[r2SCAN] YFeAl4 in Pmma, (001) surface, 6.7 Å film: E_vac − EF = 3.68 eV